Computed values

According to PBE, In4NPAs2 (space group Cm) (-1% biaxial strain in the (001) plane) has a d_max from In to its first coordination shell of 2.750 Å and a strain component in the direction normal to (001) of 1.002 %.